Calculated properties

an extra Zn atom in amorphous SnO2, charge +2, Fermi level at mid-gap, mean over cells' lowest sites by DFT-r2SCAN (remark: not checked against measurements; a learned potential made the glass) → solution energy (against bulk Zn) -3.78 eV, solution energy (against a free Zn atom) -5.25 eV
4H-SiC in No. 186, scandium atom occupying a silicon lattice site neighboring a carbon self-interstitial, 4H polytype, quasi-cubic silicon site, -2 charge state, spin-1/2, approximately Cs symmetry by PBEsol on HSE06 geometries → net spin on all the C atoms 0.68 electrons, net spin on all the Sc atoms 0.11 electrons, net spin on all the Si atoms 0.21 electrons
hydrogen atom adsorbed on Al/Co-terminated CoAl (110) at a N(CH$_3$)$_2$ precoverage of 3.3 per nm², supercell area of 0.91 nm² by rev-vdW-DF2 (remark: this method missed its lab check on clean surfaces) → formation energy (against H2(g)) -0.75 eV, change in adsorption energy from the clean surface (positive if weaker) -0.01 eV
the gas-phase addition OsO4 + SiH2Cl2 → OsO3(SiH2ClO)Cl by CCSD(T)//ωB97X-D3(BJ) (remark: not checked against measurements) → reaction enthalpy at 298 K 56.2 kJ/mol
gas-phase ligand-exchange reaction Nb(CH$_3$)Cl$_4$ + Al(CH$_3$)$_3$ → Nb(CH$_3$)$_2$Cl$_3$ + Al(CH$_3$)$_2$Cl by ωB97X-D3(BJ) → Nb-C distance (new bond in the first product) 2.13 Å, Nb-C Mayer bond order (new bond in the first product) 1.14, Hirshfeld charge on the Nb in the first product 0.77 e, Al-Cl distance (new bond in the second product) 2.11 Å, Al-Cl Mayer bond order (new bond in the second product) 1.14, Hirshfeld charge on the Al in the second product 0.58 e
a-Ga$_2$O$_3$, O atom (neighbours Ga at 1.80 Å (which has 4 O), Ga at 1.96 Å (5 O), Ga at 1.98 Å (5 O)), quenched sample #7, defects: none, rearranged to lower energy, broadening: 1 eV, energy calibration: measured ZnO peak by LAK with a full core hole on r²SCAN geometries (remark: such values missed their lab check; a learned potential made the glass) → onset of the O K-edge absorption (where the cross-section reaches 0.25 Mb) 532.85 eV, centroid of the O K-edge absorption (over 528 to 548 eV) 538.80 eV, peak energy of the O K-edge absorption (1st of 2 peaks) 534.5 eV, peak energy of the O K-edge absorption (2nd of 2 peaks) 542.7 eV
otherwise H-covered Si(110), band of the bend of SiH bonded to three Si (4 modes per cell) at the reacting site before the step Br* + H* → HBr(g) (at two bonded surface atoms (Ge-Br and Ge-H)), 1.3 nm² cell by r²SCAN+rVV10 → harmonic wavenumber of the band's lowest mode 609 cm-1, harmonic wavenumber of the band's highest mode 639 cm-1
Sb:MgZnO$_2$ (Pmc2₁) at [Sb] = 6.6×10²⁰ cm⁻³, i.e. 3.12% of the Mg sites, non-SOC calculation, ordered alloy host at its undoped r2SCAN lattice constants, periodic neutral impurity array by LAK on r²SCAN geometries (remark: not checked against measurements) → Fermi level above the conduction band edge 0.593 eV
gaseous SiCl3(hfac)⁺, doublet, cation of: trichloro(hexafluoroacetylacetonato)silane by ωB97X-D3(BJ) → shortest Si-Cl distance (center to ligand) 1.990 Å, longest Si-Cl distance (center to ligand) 2.260 Å, shortest Si-O distance (center to ligand) 1.693 Å, longest Si-O distance (center to ligand) 1.764 Å, smallest Cl-Si-Cl angle 72 degrees, largest Cl-Si-Cl angle 121 degrees
TiSi in Pnma, randomly placed Ti atoms on Si sites, 6.2 per 100 lattice sites, or 12% of the Si sites, begun with parallel moments by DFT-PBEsol (remark: relaxed without spin) → shortest distance from Si to the nearest Si 2.34 Å, shortest distance from Si to the nearest Ti 2.40 Å, shortest distance from Ti to the nearest Ti 2.43 Å
amorphous SiO$_2$ slab bearing 4.1 OH per square nanometer of surface, band of the O-H stretch of OH bonded to Hf (the higher in wavenumber of 2 such; one mode per cell) at the reacting site before the step O-H* + O-Hf(OH)3* → (O)2Hf(OH)2* + H2O (earlier: HfCl4 binds at O-H and loses Cl as HCl, then H2O replaces the grafted group's Cl with OH, releasing HCl (three times)), 1.5 nm² surface cell by rev-vdW-DF2 (remark: not checked against measurements; one small patch, and a learned potential made the glass) → infrared intensity (per cell, field normal to the surface) 140 km/mol
hexagonal La2O3 in P-3m1, Ge on La's site next to N on O's site, charge 0, at a 4-fold site of O, C1 but nearly Cs symmetry, local vibrational mode: the highest of 2 found about its light atoms, mainly a stretch of Ge-N by RPBE at r²SCAN's lattice (remark: its lab check passed, but had no case like this) → harmonic wavenumber 740 cm-1
the intermediate in the aqueous cleavage of the Si-C bond of Si(OH)2F-CH3 (a cluster model of a low-k organosilicate) by OH⁻ with N(CH3)4⁺, 3 further explicit waters, etchant at 1 mol/L, its parts already together, associative path; at this point: adduct by B3LYP-D4/C-PCM → Si-C distance (bond to the leaving group) 1.880 Å
gaseous Fe(dmbd)(CO)3⁻, doublet, rearranged, anion of: tricarbonyl(2,3-dimethylbutadiene)iron by ωB97X-D3(BJ) → zero-point energy 4.566 eV
amorphous In-Ga-Zn oxide (In:Ga:Zn = 4:2:3), O atom (neighbours Zn at 1.92 Å (which has 3 O), Ga at 2.10 Å (5 O), In at 2.10 Å (5 O), In at 2.58 Å (6 O); 3.3 Å from the defect) at an O vacancy (charge 0; the missing O was bonded to 1 In, 1 Ga and 1 Zn; nearest metals Ga at 1.5 Å, In at 1.7 Å, Zn at 2.3 Å, In at 3.2 Å and Zn at 3.4 Å) by r²SCAN with half a core hole (remark: such values missed their lab check; a learned potential made the glass) → shift of the onset of the O K-edge absorption (relative to the same atom without the defect) 0.04 eV, shift of the centroid of the O K-edge absorption (relative to the same atom without the defect) -0.40 eV
HfZrO$_4$ in No. 7, strontium atom occupying a hafnium lattice site neighboring a strontium atom occupying a hafnium lattice site, polar orthorhombic polymorph, (001) planes occupied alternately by hafnium and zirconium, defect with net charge -1, electron spin 1/2 and symmetry close to C1 by DD-PBE0 on HSE06 geometries (remark: this charge is never the stable one) → net spin on all the Hf atoms -0.02 electrons, net spin on all the O atoms 0.99 electrons, net spin on all the Sr atoms 0.03 electrons, net spin on all the Zr atoms 0.00 electrons
anatase (TiO$_2$), nitrogen atom occupying an oxygen lattice site, total magnetic moment 0 μB for q = +1 and 1 μB for q = 0, metastable configuration at q = +1 by DFT-HSE06 (remark: one charge is never the lowest (negative U); a lower electronic state was found; such energies were too low in their lab check) → vertical emission energy if radiative (electron capture at charge +1) 2.05 eV
cristobalite-like GeSe$_2$ in No. 122, rhenium atom occupying a germanium lattice site, μ_Re = 0 eV and μ_Ge = 0 eV, referenced to the elements by r²SCAN+rVV10 with HSE06 band edges (remark: not checked against measurements) → formation energy with Fermi level at valence band top (charge +2) 0.72 eV, formation energy with Fermi level at valence band top (charge +1) 0.85 eV, formation energy with Fermi level at valence band top (charge 0) 1.73 eV, formation energy with Fermi level at valence band top (charge -2) 5.20 eV, formation energy with Fermi level at valence band top (charge -3) 7.48 eV
wurtzite AlN in P63mc, Mg on Al's site next to Mg on Al's site, in its lowest form at each charge by DFT-r2SCAN (remark: not checked against measurements) → relaxation volume (charge 0) 9.6 Å³, slope of the formation energy with tensile biaxial strain in the (001) plane (charge 0) -313 meV/%, slope of the formation energy with tensile strain under uniaxial stress along [100] (charge 0, minimum over orientations) -130 meV/%, slope of the formation energy with tensile strain under uniaxial stress along [100] (charge 0, maximum over orientations) -102 meV/%
the aqueous cleavage of the Si-O bond of Si(OH)2F-OSi(OH)3 (a cluster model of SiO2) by water, no further explicit waters, etchant at 1 mol/L, associative path by ωB97M-V/C-PCM//B3LYP-D4 (remark: this method missed its lab check) → Gibbs energy of the reactant complex relative to the separated reactants (25 °C) 3.1 kJ/mol, Gibbs energy of the first transition state relative to the separated reactants (Si-O forms, 25 °C) 40.0 kJ/mol, Gibbs energy of the intermediate relative to the separated reactants (adduct, 25 °C) 36.7 kJ/mol, Gibbs energy of the second transition state relative to the separated reactants (Si-O breaks and H transfer, 25 °C) 131.4 kJ/mol, Gibbs energy of the product complex relative to the separated reactants (25 °C) 27.5 kJ/mol
atomic oxygen adsorbed on the Rh(211) surface with 1.7 preadsorbed acetylacetonate ligands per nm², 1.78 nm² cell, acac: acetylacetonate by optB88-vdW//rev-vdW-DF2 (remark: the same calculation in rev-vdW-DF2 missed its lab check on clean surfaces) → formation energy (against H2O(g) and H2(g)) 0.00 eV
CrF3(01-12) at its fivefold site, reaction Cr(NMe2)* + F* + HNMe2(g) → Cr(NMe2)2* + HF(g) at a top Cr atom (originally bonded to 5 F), 1.27 nm² cell by HSE06-D3(BJ)//r²SCAN+rVV10 (remark: not checked against measurements; a ligand is more a radical than an anion; a state may be metastable; another spin state is close in energy; electrons also move or pair; includes a change of distant moments; its electronic state is in doubt) → reaction energy of the ligand's uptake 1.76 eV
CdTe in No. 216, fully relaxed (110)[001] shear deformation by DFT-r2SCAN → true shear stress (at 1.4% shear strain) 0.28 GPa, true shear stress (at 3.5% shear strain) 0.70 GPa, true shear stress (at 7% shear strain) 1.41 GPa, true shear stress (at 10.5% shear strain) 2.12 GPa, true shear stress (at 14% shear strain) 2.83 GPa, true shear stress (at 17.5% shear strain) 3.55 GPa
single interstitial La atom in a-GeO$_2$, in the 0 charge state, mean over the most stable site of each cell by DFT-r2SCAN (remark: a learned potential made the glass; charge or spin leaves the guest in some cells) → Bader charge of La 2.27 e, net spin moment 1 μB